Calculated properties

| Compound | Case | Method | Remark | Result |
|---|---|---|---|---|
| surface reaction Ir(acac)2(ads) → Ir(CH3C(O)CC(CH3)O)(acac)(ads) + H(ads) on Ir(211) | acac: acetylacetonate | optB88-vdW//rev-vdW-DF2 | this method puts whole depositions too far uphill | energy change of the surface reaction, each species adsorbed on its own -0.56 eV |
| AlFI2* → AlI2* + F* on the Al-terminated Al3Ta(110) surface | - | r²SCAN+rVV10//rev-vdW-DF2 | the same calculation in rev-vdW-DF2 missed its lab check | E_TS − E_IS, with the adsorbed reactant as initial state 0.78 eV; transition-state energy relative to the gas-phase reactant -2.06 eV |
| diffusion of the Al vacancy along the Σ9 (221)[1-10] symmetric tilt grain boundary in CsCl-type RuAl | - | DFT (PBEsol) | not checked against measurements; not relaxed in its magnetic state | lowest-direction migration energy relative to bulk -1.03 eV; migration barrier in the easiest direction minus the bulk's, plus the segregation energy -2.24 eV |
| EtOH adsorbed on AlN(0001), with NH2 on three in four of the top Al atoms and NH3 on the rest | coverage 1.00 per nm², intact | r²SCAN+rVV10 | not checked against measurements; the slab has an unscreened polarization field | adsorption energy (negative if bound) -0.48 eV |